Calculated properties

Calculations on O segregant at the coincidence interface between Mo(110) and β-Si3N4(0001) (interfacial solute density of one atom per 1.05 nm², 15:2 surface cells in coincidence at 19.5°, Si3N4 side strained by 3.6% and 1.5%) with r²SCAN (remark: not checked against measurements; an idealized interface, with no sites tried inside the Si3N4; a lower structure may exist; the fracture surfaces are metastable; the parted face has a broken bond, near which the guest sits; includes a transfer of charge that parted faces wouldn't have) yield an E_seg^FS, interstitial solute from bulk Mo to the Si3N4 fracture surface (negative = bound) of -1.86 eV.